{"compound": "rhombohedral antimony monophosphide", "space_group": "R3m", "method": "r2SCAN+D4", "shear modulus [GPa]": 39, "Young's modulus [GPa]": 92}
{"compound": "orthorhombic Zr3BeN", "space_group": "Cmcm", "method": "DFT-r2SCAN", "density [g/cm³]": 6.10, "energy above competing phases [meV/atom]": -18, "cohesive energy [eV/atom]": 6.05, "states at Fermi level [per eV per atom]": 0.70}
{"compound": "ScNi4P3", "space_group": "Pnma", "system": "(001) surface", "method": "DFT-r2SCAN", "surface energy [J/m2]": 1.38}
{"compound": "Ge3Te4", "space_group": "R-3m", "system": "temperature: 300", "method": "Boltzmann equation in r2SCAN+rVV10", "mean width of the phonons, as a share of their frequency, in r2SCAN with dispersion forces at 300 K [%]": 2.9, "share of the lattice thermal conductivity that is tunnelling between modes at 300 K by the Boltzmann equation in r2SCAN [%]": 10.15}